DFT-PBE run on Ba2DyGaS5 (barium dysprosium gallium sulfide) (No. 36) (remark: 4f moments left out) finished: magnetic moment = 0.00 μB/atom